Computed values

At the harmonic transition-state theory on RPBE//rev-vdW-DF2 level, the reaction Rh(MeCp)(chd)* + O* → Rh(chd)* + cyclo[C(CH3)(O)CHCHCHCH]* on Rh(111) precovered with 7.6 O per nm² (1.57 nm² cell, chd: 1,3-cyclohexadiene) (remark: includes a transfer of charge that depends on the cell, and is probably overstated; the layer has a lower arrangement that the search missed; the barrier may be too high, as the path starts above the reactants' lowest state; the layer rearranges into a higher form than its reference, and a lower one may exist; the search may have missed a lower arrangement of the layer; the path may rise further; only an estimate, as no saddle converged; may be too fast, as any rise to the separated fragments isn't counted) shows a log10 of the forward rate constant in s⁻¹ (200 °C, per site at unit coverages) of -23.8, a log10 of the forward rate constant in s⁻¹ (300 °C, per site at unit coverages) of -17.6 and a log10 of the forward rate constant in s⁻¹ (400 °C, per site at unit coverages) of -13.3.

According to r2SCAN with a full core hole, an O atom (neighbours In at 2.00 Å (which has 5 O), In at 2.04 Å (6 O), In at 2.19 Å (6 O)) in amorphous ternary oxide containing indium and gallium in a mole ratio of 2 to 1 (defect-free, quenched sample 8, 1 eV broadening, energy scale calibrated to ZnO's measured peak) (remark: such values missed their lab check; a learned potential made the glass) has an onset of the O K-edge absorption (where the cross-section reaches 0.25 Mb) of 531.52 eV, a centroid of the O K-edge absorption (over 528 to 548 eV) of 538.45 eV, a peak energy of the O K-edge absorption (1st of 4 peaks) of 533.1 eV, a peak energy of the O K-edge absorption (2nd of 4 peaks) of 536.2 eV, a peak energy of the O K-edge absorption (3rd of 4 peaks) of 537.9 eV and a peak energy of the O K-edge absorption (4th of 4 peaks) of 544.8 eV.

According to HSE06 on r2SCAN geometries, a Zn atom (bonded to 4 O at 1.89 to 2.03 Å) in amorphous ternary oxide containing indium and zinc in a mole ratio of 2 to 1 (defect-free, quenched sample 7) (remark: such values missed their lab check; a learned potential made the glass) has a quadrupole coupling C_Q of ⁶⁷Zn of -18.2 MHz.

At the HSE06 on r2SCAN geometries level, an In atom (bonded to 5 O at 2.04 to 2.35 Å) in amorphous mixed oxide of indium, gallium and zinc in the atomic proportions 1:2:1 (defect-free, quenched sample 5) (remark: such values missed their lab check, which had only other elements; a learned potential made the glass) shows a quadrupole coupling C_Q of ¹¹⁵In of 385 MHz.

According to HSE06 on r2SCAN geometries, an O atom (bonded to 1 In and 3 Zn at 1.96 to 2.10 Å) in amorphous ternary oxide containing indium and zinc in a mole ratio of 1 to 5 (defect-free, quenched sample 4) (remark: such values missed their lab check; a learned potential made the glass; the sign means little, as η is near 1) has a quadrupole coupling C_Q of ¹⁷O of 3.30 MHz.

According to optB88-vdW//rev-vdW-DF2, TiCl3 adsorbed on Al-terminated Al3Ti(110) precovered with 10.7 C per nm² (1.4 nm² cell) (remark: the same calculation in rev-vdW-DF2 missed its lab check on clean surfaces; the surface itself rearranges; a ligand has nearly left the adsorbed molecule; the layer has a lower arrangement that the search missed; may include a further rebuilding of the surface) has an adsorption energy (negative if bound) of -4.43 eV.

According to rev-vdW-DF2, CHCCC(ads) on RuAl(110) with Al/Ru termination has a shortest bond from adsorbate C to surface Ru of 1.97 Å, a shortest bond from adsorbate C to surface Al of 2.11 Å, a longest C-C bond length within the adsorbate of 1.40 Å and a C-H bond length within the adsorbate of 1.11 Å.

According to DD-PBE0 on HSE06 geometries, a substitutional Si impurity at the La site next to a substitutional Zr impurity at the La site (Si_{La}–Zr_{La}) in hexagonal La2O3 (charge +1, spin 1/2, about Cs symmetry, nucleus: La with 7 O at 2.37 to 2.72 Å, 5.76 Å from the atom with the most spin, mean of 2 alike) (remark: this charge is never the stable one) has a net spin on the atom (in its Voronoi cell) of 0.001 electrons.

According to DFT-r2SCAN, a Zn atom (neighbours O at 1.96, 1.96 and 1.97 Å; H at 1.62 Å; nearest metal Ga at 2.91 Å; 1.62 Å from the defect) at an O vacancy holding two H (charge 0; as two H on metals; the missing O was bonded to 1 In and 2 Zn; nearest metals Zn at 2.0 Å, In at 2.0 Å, Zn at 2.3 Å, In at 3.2 Å and Ga at 3.5 Å) in amorphous mixed oxide of indium, gallium and zinc in the atomic proportions 3:1:2 (remark: not checked against measurements; a learned potential made the glass; with the core hole its sign may differ) has an initial-state Zn 1s binding-energy shift (relative to its element's mean in the defect-free film) of 0.34 eV and an initial-state Zn 1s binding-energy shift (relative to the same atom without the defect) of 0.72 eV.

At the ωB97M-V//ωB97X-D3(BJ) level, the gas-phase dissociative electron attachment e⁻ + Zr(NMe2)3(OSiH3) → Zr(NMe2)2(OSiH3) + NMe2⁻ (remark: not checked against measurements) shows a thermochemical threshold energy at 0 K of 3.33 eV.

At the HSE06 on r2SCAN geometries level, H_i at the 30° P-core Shockley partial in In1 P1 in F-43m, No. 216 (Burgers vector 1/6⟨112⟩, line along ⟨110⟩, glide plane (111), core structure: glide set, with its core atoms paired along the line, one defect per 16.7 Å of line) (remark: the same calculation in r2SCAN missed its lab check in Si; includes the potential of a charged line, which depends on the cell) shows a binding energy to the dislocation (positive if they attract, Fermi level 0.55 eV above the valence band) of 0.42 eV and a binding energy to the dislocation (positive if they attract, Fermi level 1.29 eV above the valence band) of 1.90 eV.

According to r2SCAN+rVV10, an orthorhombic (Pca2_1) Hf0.5Zr0.5O2(001) ferroelectric capacitor with N-terminated TiN(111) electrodes at zero bias (8 cation planes thick, ordered alloy, rock-salt TiN strained to fit the film, abrupt single-domain model, polarization counted from cubic fluorite, with 1/2 O added and 1/2 H added for each outermost cation at its top interface, polarized toward the top interface, at the interface that the polarization points away from) (remark: not checked against measurements; an electrode reconstructed) has an areal density of contacts from the film's O to the electrode's Ti of 8.8 per nm², a shortest length of contacts from the film's O to the electrode's Ti of 1.96 Å, a mean length of contacts from the film's O to the electrode's Ti of 2.11 Å, an areal density of contacts from the film's Hf to the electrode's Ti of 5.0 per nm², a shortest length of contacts from the film's Hf to the electrode's Ti of 3.13 Å and a mean length of contacts from the film's Hf to the electrode's Ti of 3.51 Å.

According to PBE0-D3(BJ)//ωB97X-D3(BJ), gas-phase dissociative electron capture by ScCl2(NiPr2) producing the rearrangement ion [ScCl(NiPr2)]⁻ and a free Cl atom (remark: not checked against measurements) has a thermochemical threshold energy at 0 K of 4.60 eV.

At the PBE0-D3(BJ) on r2SCAN+rVV10 geometries level, the reaction Si-H + H2 → Si-H + H2 of one molecule with one Si-H bond in hydrogenated amorphous SiCN with 21 atomic percent hydrogen (simulated as Si46N32C26H28) (at one 1.49 Å bond picked as typical, with the attacked Si bonded to 1 H, 1 N and 2 C, and the leaving H to 1 Si) (remark: the glass is a bond-switching model; this glass's gap and easiest reactions may be those of defects) shows a calculated gap of the cell at Γ (before the molecule comes) of 4.64 eV, a calculated gap of the cell at Γ (with the molecule beside it, before it reacts) of 4.64 eV, a calculated gap of the cell at Γ (at the transition state) of 4.56 eV and a calculated gap of the cell at Γ (in the product) of 4.64 eV.

According to DFT-HSE06, V_Ga near the Al2SiO5/GaN(0001) interface (6.1 Å into the GaN from interface 1, the Ga face, (0001), of GaN against Al2SiO5, at a site bonded to 4 N) (remark: one site in one model; the defect moves or rebonds away from this site) has a net spin moment (charge state +3) of 0.00 μB and a shortest distance across the vacancy, N-N (charge state +3) of 1.26 Å.

At the DFT-r2SCAN level, an O atom (bonded to 3 In and 1 Ga; 3.34 Å from the defect) at interstitial H (charge -1; as a hydroxyl; nearest metals In at 2.5 Å, In at 2.6 Å, In at 2.8 Å, In at 3.0 Å and In at 3.3 Å) in amorphous ternary oxide containing indium and gallium in a mole ratio of 3 to 1 (remark: not checked against measurements; a learned potential made the glass; it may ionize in a larger cell; metals trap two of the electrons, and in HSE06 such forms are almost never as stable as charge +1; without the cell's charged background, about 0.2 eV higher per unit of positive charge; with the core hole its sign may differ) shows an initial-state O 1s binding-energy shift (relative to its element's mean in the defect-free film) of 0.19 eV and an initial-state O 1s binding-energy shift (relative to the same atom without the defect) of 0.11 eV.

At the r2SCAN + T-matrix and Boltzmann transport level, a substitutional Re impurity at the Si site (Re_{Si}) in 4H-SiC in P6_3mc, No. 186 (4H polytype, hexagonal (h) Si site, charge +1, 2 unpaired electrons, no free-carrier scattering, 1e20 defects/cm³, averaged over directions) (remark: this method missed its lab check on dopants that give free carriers; the defect's scattering is probably a little low; leaves out scattering by the defect's spin or reorientation) shows a lattice thermal conductivity at 300 K (with only the defect's force-constant change) of 315 W/(m K).

According to rev-vdW-DF2, the reaction Ru(PhEt)(chd)* → Ru(PhEt)* + chd* on Ru(10-15) precovered with 11.8 H per nm² (1.69 nm² cell, PhEt: ethylbenzene, chd: 1,3-cyclohexadiene) (remark: this method missed its lab check on clean surfaces' barriers; an adsorbate's ring lies on the surface, and has nearly left its metal; the barrier may be far too high, as the top wasn't joined to the reactant; no saddle, as the path falls straight to the products) has an energy of the proposed path's top above the adsorbed reactant of 0.79 eV.

At the r2SCAN+rVV10 level, a C atom (bonded to 3 C and Ru) of intact adsorbed Ru(EtCp)2 on clean Si0.5Ge0.5(100)-p(2×2) with buckled dimers (coverage 0.82 per nm²) (remark: one random arrangement of the alloy; partly dissociated, with a bond stretched by over 18%) shows a shortest bond length C-C of 1.42 Å, a longest bond length C-C of 1.50 Å, a bond length C-Ru of 2.29 Å and a height above the adsorbate-free surface's top heavy atom of 2.0 Å.

According to RPBE//r2SCAN+rVV10, the etch step (*Ge)(*GeH)2Ge(CH3) + H2O(g) → (*Ge)(*GeH)Ge(CH3)(OH) + *GeH2 (H2O breaking the Ge-Ge chain bond) on Ge(110), with one H on each top Ge atom (1.36 nm² cell) (remark: not checked against measurements) has an adsorption energy before reaction (negative if bound) of 0.00 eV, a reaction energy (from the separated reactants to the product) of 2.01 eV and a reaction energy (from the separated reactants to the product, at the best site found) of 1.88 eV.

At the DFT-PBEsol level, the band of the Si-N stretch of NH2 bonded to Si (mixed with the motion of the slab's own bonds; 6 modes per cell) at the reacting site before the step N-MoF5* + N2H4 → N-MoF4(NHNH2)* + HF (earlier: MoF6 binds at N-H and loses F as HF; one surface proton had also moved) on β-Si3N4(0001) with NH2 and NH coverages of 6.0 and 6.0 nm⁻² (1.5 nm² cell) (remark: not checked against measurements; less sure, as it couples to atoms that were held) shows an infrared intensity (per cell, field normal to the surface) of 21 km/mol.

According to a mean-field microkinetic model on rev-vdW-DF2 (worse than guessing on published processes), Mo thermal ALD on Mo(111) with Mo(CO)6 as the precursor and N2H4 as the co-reactant (doses: 10 Pa for 2 s then 100 Pa for 10 s, with 5 s purges) (remark: this model missed its lab check; the model has no sink for the precursor's carbon, so any that stays limits growth; saturation is unsure, as dense layers rebuild the surface; unlimited, CVD-like growth from an endless supply of gas, with solid C favoured; the precursor alone deposits more if its residues can form a compound) has a net Mo growth per cycle (300 °C) of 5300 atoms/nm² and a net Mo growth per cycle (400 °C) of 14000 atoms/nm².

At the LAK on r2SCAN geometries level, an O atom (bonded to 2 Ga and 1 Zn; 1.76 Å from the defect) at interstitial H (charge +1; as a hydroxyl; nearest metals Ga at 2.4 Å, In at 2.5 Å, In at 2.5 Å, Zn at 2.7 Å and Ga at 2.9 Å) in amorphous mixed oxide of indium, gallium and zinc in the atomic proportions 1:3:2 (remark: such values missed their lab check; a learned potential made the glass) shows a quadrupole coupling C_Q of ¹⁷O of 4.13 MHz.

At the harmonic transition-state theory on RPBE//rev-vdW-DF2 level, the surface reaction SiH2I2* → SiHI2* + H* on silicon-terminated NiSi2(111) precovered with 5.2 CH2CHCH2/nm² (1.15 nm² cell) (remark: the surface itself rearranges; the layer has a lower arrangement that the search missed; the search may have missed a lower arrangement of the layer; the barrier may be too low, as DFT didn't follow the whole path; the reactant is unbound in this method, so this means little) shows a log10 of the forward rate constant in s⁻¹ (200 °C) of -3.1, a log10 of the forward rate constant in s⁻¹ (300 °C) of -0.3 and a log10 of the forward rate constant in s⁻¹ (400 °C) of 1.7.

At the DFT-r2SCAN level, polar orthorhombic HfO2 (space group 29) with cation-site Y at 12.5% and compensating O vacancies on 3.12% of the O sublattice ((111) film at -2% biaxial strain, one quasi-random Hf28Y4O62 cell, uniform polarization reversal with oxygen crossing the cation planes, through Pbcm) (remark: the same calculation in r2SCAN+rVV10 missed its lab check; real films switch at far lower fields) shows an intrinsic coercive field from the path's steepest slope (forward) of 20.5 MV/cm and an intrinsic coercive field from the path's steepest slope (backward) of 27.4 MV/cm.

According to r2SCAN ΔSCF on r2SCAN+rVV10 geometries, a surface Co atom (bonded to 9 Co, and to O of the adsorbate; 0.3 Å above the adsorbate-free surface's top heavy atom) beside intact adsorbed N2O on bare Co(0001) (coverage 1.19 per nm²) (remark: at best metastable, as a reacted form is lower; about the mean of a spin-split line) has a core-level Co 2p3/2 binding-energy shift (relative to the substrate's own line) of 0.03 eV, an initial-state part of the Co 2p3/2 shift (relative to the substrate's own line) of 0.13 eV and a final-state (screening) part of the Co 2p3/2 shift (relative to the substrate's own line) of -0.10 eV.

At the DFT-HSE06 level, Mg on C's site next to S on C's site in C in Fd-3m (in its lowest form at each charge) shows a relaxation volume (charge +1, Fermi level at the valence band top) of 15.2 Å³, a relaxation volume (charge +1, Fermi level at the conduction band bottom) of 16.1 Å³, a slope of the formation energy with tensile biaxial strain in the (001) plane (charge +1, Fermi level at the valence band top) of -787 meV/%, a slope of the formation energy with tensile strain under uniaxial stress along [110] (charge +1, Fermi level at the valence band top, minimum over orientations) of -531 meV/% and a slope of the formation energy with tensile strain under uniaxial stress along [110] (charge +1, Fermi level at the valence band top, maximum over orientations) of -248 meV/%.

At the ωB97X-D3(BJ) level, the gas-phase silylation Cu(P(CH3)3)(acac) + Si2H6 → Cu(P(CH3)3)(SiH3) + SiH3OC(CH3)(CHC(CH3)(O)) (acac: acetylacetonate) shows a Cu-Si distance (new bond in the first product) of 2.30 Å, a Cu-Si Mayer bond order (new bond in the first product) of 0.96 and a Hirshfeld charge on the Cu in the first product of 0.14 e.

According to HSE06 on r2SCAN geometries, a Ga atom (bonded to 4 O; 3.43 Å from the defect) at interstitial H (charge -1; as H on metal; nearest metals Zn at 1.6 Å, Ga at 2.9 Å, Zn at 3.0 Å, Zn at 3.2 Å and Ga at 3.4 Å) in amorphous ternary oxide containing gallium and zinc in a mole ratio of 1 to 2 (remark: such values missed their lab check; a learned potential made the glass; usually not the lowest form at this charge) has a quadrupole coupling C_Q of ⁷¹Ga of 13.4 MHz.

According to r2SCAN on HSE06 geometries, Ta on Hf's site in HfO2 in Pca21 (charge -2, spin 1/2, about C1 symmetry, nucleus: Hf with 7 O at 2.07 to 2.21 Å, 3.51 Å from the atom with the most spin) (remark: hardly checked against measurements for such a metal; this charge is never the stable one; the electron may be partly the host's own; the isotropic part lacks core polarization) has an isotropic ¹⁷⁷Hf hyperfine coupling a of 6.70 MHz and an axial ¹⁷⁷Hf hyperfine coupling b (A∥ = a + 2b) of -0.28 MHz.

At the r2SCAN on HSE06 geometries level, a substitutional Mg impurity at the Si site next to interstitial Na (Mg_{Si}–Na_{i}) in α-quartz SiO2 (charge 0, spin 1/2, about C1 symmetry, nucleus: O with 2 Si at 1.62 Å, 4.82 Å from the atom with the most spin) shows a quadrupole coupling eQVzz/h of ¹⁷O of -5.03 MHz and a net spin on the atom (in its Voronoi cell) of 0.017 electrons.

At the DFT-HSE06 level, a substitutional Ca impurity at the Y site next to interstitial H (Ca_{Y}–H_{i}) in cubic Y2O3 in Ia-3, No. 206 (charge -1, spin 1/2, on the Y site with 6 O at a mean 2.28 Å, about C1 symmetry, nucleus: O with 4 Y at 2.26 to 2.31 Å and 1 H at 2.50 Å, 2.5 Å from the atom with the most spin) (remark: this charge is never the stable one) shows a principal ¹⁷O hyperfine value (smallest in size) of -6.26 MHz, a principal ¹⁷O hyperfine value (middle in size) of -6.31 MHz, a principal ¹⁷O hyperfine value (largest in size) of -32.3 MHz and a core-polarization part of the isotropic ¹⁷O hyperfine coupling of 7.21 MHz.